Simulation summary

Calculations on the aqueous cleavage of the B-O bond of B(OH)2-OSi(OH)3 (a cluster model of borosilicate glass) by HF with H3PO4 (extra explicit H2O: 3, etchant: 1 mol/L, preassociated, mechanism: associative) with ωB97M-V/SMD//B3LYP-D4 (remark: this method missed its lab check) yield a gas-phase electronic part of the Gibbs energy barrier at 25 °C of -98.5 kJ/mol, a continuum solvation part of the Gibbs energy barrier at 25 °C of 68.0 kJ/mol, a zero-point part of the Gibbs energy barrier at 25 °C of 16.8 kJ/mol, a thermal enthalpy part of the Gibbs energy barrier at 25 °C of -6.4 kJ/mol and an entropic (-TΔS) part of the Gibbs energy barrier at 25 °C of 70.4 kJ/mol.
With ωB97M-V/SMD//B3LYP-D4, we obtain for the aqueous cleavage of the Si-O bond of SiF3-OSi(CH3)3 (a cluster model of a silylated oxide or low-k film) by H3PO4 (1 M etchant, 3 more waters treated explicitly, associative channel) (remark: this method missed its lab check) a gas-phase electronic part of the Gibbs energy barrier at 25 °C of -77.9 kJ/mol, a continuum solvation part of the Gibbs energy barrier at 25 °C of 61.6 kJ/mol, a zero-point part of the Gibbs energy barrier at 25 °C of 7.9 kJ/mol, a thermal enthalpy part of the Gibbs energy barrier at 25 °C of -4.5 kJ/mol and an entropic (-TΔS) part of the Gibbs energy barrier at 25 °C of 68.9 kJ/mol.
Calculations on the aqueous wet-etch step in which two HF together break the Si-O bond of the SiO$_{2}$ model Si(OH)F$_{2}$-OSiH$_{3}$ (extra explicit H2O: 3, etchant: 1 mol/L, preassociated, mechanism: associative) with ωB97M-V/SMD//B3LYP-D4 (remark: this method missed its lab check) yield a gas-phase electronic part of the Gibbs energy barrier at 25 °C of 11.5 kJ/mol, a continuum solvation part of the Gibbs energy barrier at 25 °C of -38.4 kJ/mol, a zero-point part of the Gibbs energy barrier at 25 °C of 8.8 kJ/mol, a thermal enthalpy part of the Gibbs energy barrier at 25 °C of -1.2 kJ/mol and an entropic (-TΔS) part of the Gibbs energy barrier at 25 °C of 55.6 kJ/mol.
Calculations on SiO$_{2}$ etching by aqueous OH⁻ plus N(CH$_{3}$)$_{4}$⁺ (cluster SiF$_{3}$-OSiH$_{3}$, Si-O bond broken) (extra explicit H2O: 3, etchant: 1 mol/L, preassociated, mechanism: associative) with ωB97M-V/SMD//B3LYP-D4 (remark: this method missed its lab check) yield a gas-phase electronic part of the Gibbs energy barrier at 25 °C of 103.1 kJ/mol, a continuum solvation part of the Gibbs energy barrier at 25 °C of -35.0 kJ/mol, a zero-point part of the Gibbs energy barrier at 25 °C of -5.2 kJ/mol, a thermal enthalpy part of the Gibbs energy barrier at 25 °C of -7.3 kJ/mol and an entropic (-TΔS) part of the Gibbs energy barrier at 25 °C of 16.2 kJ/mol.
With ωB97M-V/SMD//B3LYP-D4, we obtain for aqueous-phase scission of the germanium–oxygen bond in GeCl(OH)$_{2}$-OGeH$_{3}$ (a molecular model for GeO$_{2}$) by the OH⁻ ion (1 M etchant, 3 more waters treated explicitly, associative channel) (remark: this method missed its lab check) a gas-phase electronic part of the Gibbs energy barrier at 25 °C of 76.6 kJ/mol, a continuum solvation part of the Gibbs energy barrier at 25 °C of -1.2 kJ/mol, a zero-point part of the Gibbs energy barrier at 25 °C of -16.8 kJ/mol, a thermal enthalpy part of the Gibbs energy barrier at 25 °C of -2.3 kJ/mol and an entropic (-TΔS) part of the Gibbs energy barrier at 25 °C of 4.2 kJ/mol.
With ωB97M-V/SMD//B3LYP-D4, we obtain for the aqueous-phase scission of the Si-O linkage by F⁻ in the Si(CH$_{3}$)(OH)$_{2}$-OH cluster representing a low-κ organosilicate dielectric (1 M etchant, 3 more waters treated explicitly, associative channel) (remark: this method missed its lab check) a gas-phase electronic part of the Gibbs energy barrier at 25 °C of -70.9 kJ/mol, a continuum solvation part of the Gibbs energy barrier at 25 °C of 80.6 kJ/mol, a zero-point part of the Gibbs energy barrier at 25 °C of 13.2 kJ/mol, a thermal enthalpy part of the Gibbs energy barrier at 25 °C of -6.3 kJ/mol and an entropic (-TΔS) part of the Gibbs energy barrier at 25 °C of 67.3 kJ/mol.
With ωB97M-V/SMD//B3LYP-D4, we obtain for H$_{2}$SO$_{4}$-mediated Si–N bond cleavage in the Si(NH$_{2}$)$_{3}$-NHSiH$_{3}$ cluster model of SiN_x in water (extra explicit H2O: 3, etchant: 1 mol/L, preassociated, mechanism: associative) (remark: this method missed its lab check; probably overstates the barrier, as another protonated group would leave first; ωB97M-V's Si-N barriers are far below those from measured etch rates) a gas-phase electronic part of the Gibbs energy barrier at 25 °C of 124.0 kJ/mol, a continuum solvation part of the Gibbs energy barrier at 25 °C of -72.6 kJ/mol, a zero-point part of the Gibbs energy barrier at 25 °C of 0.1 kJ/mol, a thermal enthalpy part of the Gibbs energy barrier at 25 °C of -3.9 kJ/mol and an entropic (-TΔS) part of the Gibbs energy barrier at 25 °C of 7.4 kJ/mol.
Calculations on the aqueous-phase reaction of OH⁻ with the hydrogen-terminated Si10 cage that cleaves the Si(OH)$_{2}$-Si bond at an edge site representing the (100) surface (1 M etchant, 3 more waters treated explicitly, associative channel) with ωB97M-V/SMD//B3LYP-D4 (remark: this method missed its lab check) yield a gas-phase electronic part of the Gibbs energy barrier at 25 °C of 31.0 kJ/mol, a continuum solvation part of the Gibbs energy barrier at 25 °C of 21.5 kJ/mol, a zero-point part of the Gibbs energy barrier at 25 °C of 1.2 kJ/mol, a thermal enthalpy part of the Gibbs energy barrier at 25 °C of -5.4 kJ/mol and an entropic (-TΔS) part of the Gibbs energy barrier at 25 °C of 12.8 kJ/mol.
Calculations on the aqueous cleavage of the Ge-Si bond of Ge(OSiH3)2(SiH3)-SiH3 (a cluster model of SiGe under its native oxide) by HF (1 M etchant, 3 more waters treated explicitly, associative channel) with ωB97M-V/SMD//B3LYP-D4 (remark: this method missed its lab check; ωB97M-V's barriers for Ge and SiGe are far above those from measured etch rates) yield a gas-phase electronic part of the Gibbs energy barrier at 25 °C of 160.6 kJ/mol, a continuum solvation part of the Gibbs energy barrier at 25 °C of -61.5 kJ/mol, a zero-point part of the Gibbs energy barrier at 25 °C of 3.0 kJ/mol, a thermal enthalpy part of the Gibbs energy barrier at 25 °C of 0.3 kJ/mol and an entropic (-TΔS) part of the Gibbs energy barrier at 25 °C of 53.1 kJ/mol.
With ωB97M-V/SMD//B3LYP-D4, we obtain for the aqueous cleavage of the P-O bond of PO(OH)2-OSi(OH)3 (a cluster model of phosphosilicate glass) by HF (3 further explicit waters, etchant at 1 mol/L, associative path) (remark: this method missed its lab check) a gas-phase electronic part of the Gibbs energy barrier at 25 °C of 37.8 kJ/mol, a continuum solvation part of the Gibbs energy barrier at 25 °C of 62.2 kJ/mol, a zero-point part of the Gibbs energy barrier at 25 °C of 3.4 kJ/mol, a thermal enthalpy part of the Gibbs energy barrier at 25 °C of -2.0 kJ/mol and an entropic (-TΔS) part of the Gibbs energy barrier at 25 °C of 4.6 kJ/mol.
With ωB97M-V/SMD//B3LYP-D4, we obtain for the aqueous cleavage of the Ge-F bond of [GeF5-F]²⁻ by OH⁻ (1 M etchant, +3 explicit H2O, dissociative route) (remark: this method missed its lab check; continuum solvation is poor at so high a charge; rough, as its top isn't a saddle) a gas-phase electronic part of the Gibbs energy barrier at 25 °C of 553.4 kJ/mol, a continuum solvation part of the Gibbs energy barrier at 25 °C of -469.3 kJ/mol, a zero-point part of the Gibbs energy barrier at 25 °C of 8.5 kJ/mol, a thermal enthalpy part of the Gibbs energy barrier at 25 °C of -0.5 kJ/mol and an entropic (-TΔS) part of the Gibbs energy barrier at 25 °C of 50.7 kJ/mol.
With ωB97M-V/SMD//B3LYP-D4, we obtain for the aqueous cleavage of the Si-N bond of Si(NHSiH3)3-NH2 (a cluster model of silicon nitride) by NH2OH (by its O) (1 M etchant, 3 more waters treated explicitly, associative channel) (remark: this method missed its lab check; ωB97M-V's Si-N barriers are far below those from measured etch rates) a gas-phase electronic part of the Gibbs energy barrier at 25 °C of 29.9 kJ/mol, a continuum solvation part of the Gibbs energy barrier at 25 °C of -23.3 kJ/mol, a zero-point part of the Gibbs energy barrier at 25 °C of 8.6 kJ/mol, a thermal enthalpy part of the Gibbs energy barrier at 25 °C of -2.1 kJ/mol and an entropic (-TΔS) part of the Gibbs energy barrier at 25 °C of 58.9 kJ/mol.
Calculations on aqueous-phase scission of the tin–oxygen bond in Sn(OH)$_{3}$-OSn(OH)$_{3}$ (a molecular model for SnO$_{2}$) by the OH⁻ ion (2 more waters included explicitly, 1 mol dm⁻³ etchant, proceeds by hydrolysis) with ωB97M-V/SMD//B3LYP-D4 (remark: this method missed its lab check; the metal has fewer neighbors than in many solids, so may react far more easily than its film; the metal may hold too few waters; ωB97M-V's barriers on metals are below measured ones; forms with a further bridge, which can be much lower, were left out) yield a gas-phase electronic part of the Gibbs energy barrier at 25 °C of 31.4 kJ/mol, a continuum solvation part of the Gibbs energy barrier at 25 °C of 10.8 kJ/mol, a zero-point part of the Gibbs energy barrier at 25 °C of 1.3 kJ/mol, a thermal enthalpy part of the Gibbs energy barrier at 25 °C of -4.0 kJ/mol and an entropic (-TΔS) part of the Gibbs energy barrier at 25 °C of 8.6 kJ/mol.
Calculations on aqueous-phase scission of the silicon–germanium bond in SiH(SiH$_{3}$)$_{2}$-GeH$_{3}$ (a molecular model for SiGe) by the HF$_{2}$⁻ ion (1 M etchant, 3 more waters treated explicitly, associative channel) with ωB97M-V/SMD//B3LYP-D4 (remark: this method missed its lab check; a lower path may exist; ωB97M-V's barriers for Ge and SiGe are far above those from measured etch rates) yield a gas-phase electronic part of the Gibbs energy barrier at 25 °C of 10.7 kJ/mol, a continuum solvation part of the Gibbs energy barrier at 25 °C of 55.1 kJ/mol, a zero-point part of the Gibbs energy barrier at 25 °C of -6.2 kJ/mol, a thermal enthalpy part of the Gibbs energy barrier at 25 °C of 1.5 kJ/mol and an entropic (-TΔS) part of the Gibbs energy barrier at 25 °C of 50.6 kJ/mol.
Calculations on Si–Ge bond oxidation in Si(GeH$_{3}$)(OH)$_{2}$-GeH$_{3}$ (SiGe cluster model) by aqueous Cl$_{2}$ (3 additional explicit water molecules, 1 M etchant, single-step oxidation) with ωB97M-V/SMD//B3LYP-D4 (remark: this method missed its lab check; ωB97M-V's barriers for Ge and SiGe are far above those from measured etch rates) yield a gas-phase electronic part of the Gibbs energy barrier at 25 °C of -6.6 kJ/mol, a continuum solvation part of the Gibbs energy barrier at 25 °C of 18.4 kJ/mol, a zero-point part of the Gibbs energy barrier at 25 °C of 7.7 kJ/mol, a thermal enthalpy part of the Gibbs energy barrier at 25 °C of -1.8 kJ/mol and an entropic (-TΔS) part of the Gibbs energy barrier at 25 °C of 60.2 kJ/mol.
With ωB97M-V/SMD//B3LYP-D4, we obtain for the aqueous cleavage of the Si-O bond of Si(OH)2-O in the ring Si(OH)2O(Si(OH)2O)3 (a cluster model of SiO2) by water (3 further explicit waters, in pure water, associative path) (remark: this method missed its lab check) a gas-phase electronic part of the Gibbs energy barrier at 25 °C of 118.9 kJ/mol, a continuum solvation part of the Gibbs energy barrier at 25 °C of -37.6 kJ/mol, a zero-point part of the Gibbs energy barrier at 25 °C of -4.3 kJ/mol, a thermal enthalpy part of the Gibbs energy barrier at 25 °C of -5.0 kJ/mol and an entropic (-TΔS) part of the Gibbs energy barrier at 25 °C of 9.8 kJ/mol.
With ωB97M-V/SMD//B3LYP-D4, we obtain for silicon oxidation by aqueous H$_{2}$O$_{2}$ in the cluster approximation (Si-Si bond of Si(SiH$_{3}$)$_{2}$F-SiH$_{3}$) (multistep oxidation in 1 M etchant with 3 extra explicit solvent waters) (remark: this method missed its lab check) a gas-phase electronic part of the Gibbs energy barrier at 25 °C of -4.0 kJ/mol, a continuum solvation part of the Gibbs energy barrier at 25 °C of 20.0 kJ/mol, a zero-point part of the Gibbs energy barrier at 25 °C of 1.3 kJ/mol, a thermal enthalpy part of the Gibbs energy barrier at 25 °C of -2.0 kJ/mol and an entropic (-TΔS) part of the Gibbs energy barrier at 25 °C of 58.0 kJ/mol.
With ωB97M-V/SMD//B3LYP-D4, we obtain for the reaction in water in which peracetic acid oxidizes the Si–Si bond of Si(SiH$_{3}$)$_{2}$(OH)–SiH$_{3}$ (a molecular model of silicon) (multistep oxidation in 1 M etchant with 3 extra explicit solvent waters) (remark: this method missed its lab check) a gas-phase electronic part of the Gibbs energy barrier at 25 °C of 21.4 kJ/mol, a continuum solvation part of the Gibbs energy barrier at 25 °C of 2.2 kJ/mol, a zero-point part of the Gibbs energy barrier at 25 °C of 4.4 kJ/mol, a thermal enthalpy part of the Gibbs energy barrier at 25 °C of -2.8 kJ/mol and an entropic (-TΔS) part of the Gibbs energy barrier at 25 °C of 62.0 kJ/mol.
With ωB97M-V/SMD//B3LYP-D4, we obtain for rupture of the silicon–carbon bond of the low-k organosilicate model compound Si(OH)$_{3}$-CH$_{3}$ by the OH⁻ anion in an aqueous medium (1 M etchant, 3 more waters treated explicitly, associative channel) (remark: this method missed its lab check) a gas-phase electronic part of the Gibbs energy barrier at 25 °C of -33.1 kJ/mol, a continuum solvation part of the Gibbs energy barrier at 25 °C of 87.5 kJ/mol, a zero-point part of the Gibbs energy barrier at 25 °C of 13.5 kJ/mol, a thermal enthalpy part of the Gibbs energy barrier at 25 °C of -3.6 kJ/mol and an entropic (-TΔS) part of the Gibbs energy barrier at 25 °C of 59.4 kJ/mol.
Calculations on Si-F hydrolysis of Si(OSiH$_{3}$)(OH)$_{2}$-F (fluorinated SiO$_{2}$ cluster model, aqueous, HF-assisted) (1 M etchant, 3 more waters treated explicitly, associative channel) with ωB97M-V/SMD//B3LYP-D4 (remark: this method missed its lab check) yield a gas-phase electronic part of the Gibbs energy barrier at 25 °C of 4.0 kJ/mol, a continuum solvation part of the Gibbs energy barrier at 25 °C of -1.9 kJ/mol, a zero-point part of the Gibbs energy barrier at 25 °C of 13.0 kJ/mol, a thermal enthalpy part of the Gibbs energy barrier at 25 °C of -5.3 kJ/mol and an entropic (-TΔS) part of the Gibbs energy barrier at 25 °C of 65.4 kJ/mol.
Calculations on the aqueous-phase hydrolysis of the Si-O linkage by water in the Si(OH)$_{3}$-OSiH$_{3}$ cluster representing SiO$_{2}$ (no further explicit waters, etchant at 1 mol/L, associative path) with ωB97M-V/SMD//B3LYP-D4 (remark: this method missed its lab check) yield a gas-phase electronic part of the Gibbs energy barrier at 25 °C of 93.0 kJ/mol, a continuum solvation part of the Gibbs energy barrier at 25 °C of 17.6 kJ/mol, a zero-point part of the Gibbs energy barrier at 25 °C of 2.9 kJ/mol, a thermal enthalpy part of the Gibbs energy barrier at 25 °C of -5.4 kJ/mol and an entropic (-TΔS) part of the Gibbs energy barrier at 25 °C of 34.8 kJ/mol.
Calculations on the aqueous cleavage of the Ge-O bond of GeF3-OSiH3 (a cluster model of SiGe's oxide) by HF (3 further explicit waters, etchant at 1 mol/L, associative path) with ωB97M-V/SMD//B3LYP-D4 (remark: this method missed its lab check) yield a gas-phase electronic part of the Gibbs energy barrier at 25 °C of 3.2 kJ/mol, a continuum solvation part of the Gibbs energy barrier at 25 °C of 46.3 kJ/mol, a zero-point part of the Gibbs energy barrier at 25 °C of -3.2 kJ/mol, a thermal enthalpy part of the Gibbs energy barrier at 25 °C of -0.8 kJ/mol and an entropic (-TΔS) part of the Gibbs energy barrier at 25 °C of -0.7 kJ/mol.
Calculations on the aqueous cleavage of the Ge-O bond of GeF3-OSiH3 (a cluster model of SiGe's oxide) by HF with H3O⁺ (3 further explicit waters, etchant at 1 mol/L, its parts already together, associative path) with ωB97M-V/SMD//B3LYP-D4 (remark: this method missed its lab check; rough, as its top isn't a saddle) yield a gas-phase electronic part of the Gibbs energy barrier at 25 °C of -39.3 kJ/mol, a continuum solvation part of the Gibbs energy barrier at 25 °C of 19.6 kJ/mol, a zero-point part of the Gibbs energy barrier at 25 °C of 8.7 kJ/mol, a thermal enthalpy part of the Gibbs energy barrier at 25 °C of 2.7 kJ/mol and an entropic (-TΔS) part of the Gibbs energy barrier at 25 °C of 50.3 kJ/mol.
Calculations on the aqueous cleavage of the Si-O bond of Si(OH)2-O in the ring Si(OH)2O(SiH2O)2 (a cluster model of strained SiO2) by water (3 additional explicit water molecules, pure water, associative mechanism) with ωB97M-V/SMD//B3LYP-D4 (remark: this method missed its lab check) yield a gas-phase electronic part of the Gibbs energy barrier at 25 °C of 10.5 kJ/mol, a continuum solvation part of the Gibbs energy barrier at 25 °C of 10.7 kJ/mol, a zero-point part of the Gibbs energy barrier at 25 °C of 12.9 kJ/mol, a thermal enthalpy part of the Gibbs energy barrier at 25 °C of -4.1 kJ/mol and an entropic (-TΔS) part of the Gibbs energy barrier at 25 °C of 52.4 kJ/mol.
With ωB97M-V/SMD//B3LYP-D4, we obtain for silicon oxidation by aqueous HOCl in the cluster approximation (Si-Si bond of SiH(SiH$_{3}$)$_{2}$-SiH$_{3}$) (3 additional explicit water molecules, 1 M etchant, single-step oxidation) (remark: this method missed its lab check) a gas-phase electronic part of the Gibbs energy barrier at 25 °C of 105.5 kJ/mol, a continuum solvation part of the Gibbs energy barrier at 25 °C of -55.8 kJ/mol, a zero-point part of the Gibbs energy barrier at 25 °C of 3.9 kJ/mol, a thermal enthalpy part of the Gibbs energy barrier at 25 °C of -1.8 kJ/mol and an entropic (-TΔS) part of the Gibbs energy barrier at 25 °C of 55.5 kJ/mol.
With ωB97M-V/SMD//B3LYP-D4, we obtain for Si–Ge bond oxidation by peracetic acid in water (SiF$_{3}$–GeH$_{3}$ cluster model of SiGe) (multistep oxidation in 1 M etchant with 3 extra explicit solvent waters) (remark: this method missed its lab check; ωB97M-V's barriers for Ge and SiGe are far above those from measured etch rates) a gas-phase electronic part of the Gibbs energy barrier at 25 °C of 34.4 kJ/mol, a continuum solvation part of the Gibbs energy barrier at 25 °C of -39.8 kJ/mol, a zero-point part of the Gibbs energy barrier at 25 °C of 1.1 kJ/mol, a thermal enthalpy part of the Gibbs energy barrier at 25 °C of 0.3 kJ/mol and an entropic (-TΔS) part of the Gibbs energy barrier at 25 °C of 53.4 kJ/mol.
Calculations on the aqueous reaction of HCl with [Al(OH)$_{3}$-NH$_{2}$]⁻, a cluster representing AlN in base, to break the Al-N bond (3 extra explicit H2O, [preassociated etchant] = 1 M, via initial coordination of the entering group to the metal) with ωB97M-V/SMD//B3LYP-D4 (remark: this method missed its lab check; the metal has fewer neighbors than in many solids, so may react far more easily than its film; the metal may hold too few waters; ωB97M-V's barriers on metals are below measured ones) yield a gas-phase electronic part of the Gibbs energy barrier at 25 °C of 11.2 kJ/mol, a continuum solvation part of the Gibbs energy barrier at 25 °C of 33.9 kJ/mol, a zero-point part of the Gibbs energy barrier at 25 °C of -5.0 kJ/mol, a thermal enthalpy part of the Gibbs energy barrier at 25 °C of 0.1 kJ/mol and an entropic (-TΔS) part of the Gibbs energy barrier at 25 °C of -0.7 kJ/mol.
With ωB97M-V/SMD//B3LYP-D4, we obtain for the aqueous cleavage of the Zr-N bond of ZrF3-NHZr(OH)3 (a cluster model of the oxidised surface of a nitride of Zr) by OH⁻ (3 further explicit waters, etchant at 1 mol/L, hydrolysis) (remark: this method missed its lab check; the metal has fewer neighbors than in many solids, so may react far more easily than its film; the metal may hold too few waters; ωB97M-V's barriers on metals are below measured ones; forms with a further bridge, which can be much lower, were left out) a gas-phase electronic part of the Gibbs energy barrier at 25 °C of 57.2 kJ/mol, a continuum solvation part of the Gibbs energy barrier at 25 °C of 1.2 kJ/mol, a zero-point part of the Gibbs energy barrier at 25 °C of -11.0 kJ/mol, a thermal enthalpy part of the Gibbs energy barrier at 25 °C of 2.6 kJ/mol and an entropic (-TΔS) part of the Gibbs energy barrier at 25 °C of -5.8 kJ/mol.
With ωB97M-V/SMD//B3LYP-D4, we obtain for the aqueous cleavage of the In-O bond of In(OH)2(H2O)-OZn(OH)(H2O)2 (a cluster model of an oxide of In, Ga, Zn or Sn, such as IGZO or ITO) by oxalic acid (3 additional explicit H₂O, etchant at 1 mol L⁻¹, path starting with binding of the new group at the metal center) (remark: this method missed its lab check; the metal has fewer neighbors than in many solids, so may react far more easily than its film; the metal may hold too few waters; ωB97M-V's barriers on metals are below measured ones; forms with a further bridge, which can be much lower, were left out) a gas-phase electronic part of the Gibbs energy barrier at 25 °C of 41.2 kJ/mol, a continuum solvation part of the Gibbs energy barrier at 25 °C of 12.9 kJ/mol, a zero-point part of the Gibbs energy barrier at 25 °C of -8.1 kJ/mol, a thermal enthalpy part of the Gibbs energy barrier at 25 °C of 0.8 kJ/mol and an entropic (-TΔS) part of the Gibbs energy barrier at 25 °C of -3.3 kJ/mol.
Calculations on the reaction Si(SiH$_{3}$)F$_{2}$-SiH$_{3}$ + HF (Si-Si cleavage, aqueous, Si cluster model) (1 M etchant, 6 more waters treated explicitly, associative channel) with ωB97M-V/SMD//B3LYP-D4 (remark: this method missed its lab check; B3LYP-D4 and ωB97M-V disagree, so the saddle may be misplaced) yield a gas-phase electronic part of the Gibbs energy barrier at 25 °C of 45.1 kJ/mol, a continuum solvation part of the Gibbs energy barrier at 25 °C of -36.3 kJ/mol, a zero-point part of the Gibbs energy barrier at 25 °C of 9.0 kJ/mol, a thermal enthalpy part of the Gibbs energy barrier at 25 °C of 0.0 kJ/mol and an entropic (-TΔS) part of the Gibbs energy barrier at 25 °C of 55.9 kJ/mol.
Calculations on the reaction of ScF$_{2}$(H$_{2}$O)–OSc(OH)$_{2}$(H$_{2}$O) (model compound for Sc$_{2}$O$_{3}$) with HF and the H$_{3}$O⁺ ion that cleaves the Sc–O linkage in water (3 extra explicit H2O, [preassociated etchant] = 1 M, via initial coordination of the entering group to the metal) with ωB97M-V/SMD//B3LYP-D4 (remark: this method missed its lab check; the metal has fewer neighbors than in many solids, so may react far more easily than its film; the metal may hold too few waters; ωB97M-V's barriers on metals are below measured ones; forms with a further bridge, which can be much lower, were left out) yield a gas-phase electronic part of the Gibbs energy barrier at 25 °C of 112.9 kJ/mol, a continuum solvation part of the Gibbs energy barrier at 25 °C of -55.7 kJ/mol, a zero-point part of the Gibbs energy barrier at 25 °C of -5.6 kJ/mol, a thermal enthalpy part of the Gibbs energy barrier at 25 °C of -1.5 kJ/mol and an entropic (-TΔS) part of the Gibbs energy barrier at 25 °C of 0.7 kJ/mol.
With ωB97M-V/SMD//B3LYP-D4, we obtain for the aqueous cleavage of the Si-Ge bond of Si(OSiH3)(GeH3)2-GeH3 (a cluster model of SiGe under its native oxide) by HF (1 M etchant, 3 more waters treated explicitly, associative channel) (remark: this method missed its lab check; ωB97M-V's barriers for Ge and SiGe are far above those from measured etch rates) a gas-phase electronic part of the Gibbs energy barrier at 25 °C of 87.2 kJ/mol, a continuum solvation part of the Gibbs energy barrier at 25 °C of -66.8 kJ/mol, a zero-point part of the Gibbs energy barrier at 25 °C of 3.9 kJ/mol, a thermal enthalpy part of the Gibbs energy barrier at 25 °C of 1.3 kJ/mol and an entropic (-TΔS) part of the Gibbs energy barrier at 25 °C of 50.1 kJ/mol.